{"formula": "Ca5Cu6O12", "sg": "P2/c", "case": "double counting: fixed, bands: pbesol, kelvin: 600", "xc": "PBEsol+DMFT at 600 K with a fixed double counting, paramagnetic", "band gap of the paramagnetic state from DMFT [eV]": 0.0, "max. long-lived local moment m_z (DMFT, PM phase) [Bohr magnetons]": 0.75, "maximum DMFT instantaneous local moment √⟨m_z²⟩ [Bohr magnetons]": 0.894}
{"formula": "Mn2In2O7", "sg": "Fd-3m", "xc": "PBEsol+DMFT at 600 K, paramagnetic", "maximum DMFT instantaneous local moment √⟨m_z²⟩ [Bohr magnetons]": 3.18, "max. long-lived local moment m_z (DMFT, PM phase) [Bohr magnetons]": 2.97, "calculated energy gap of the paramagnetic state from dynamical mean-field theory [eV]": 2.16}